Calculated properties

- tetragonal ZrZnPb2 [P4/mmm], pressure: 1.5 GPa: MS2 mean density of states in a window of roughly ±0.2 eV centred on EF 0.629 states/eV per atom
- rutile NbO2, at the lattice parameters of MoO2: DFT-HSE06 mean density of states in a window of roughly ±0.2 eV centred on EF 0.493 states/eV per atom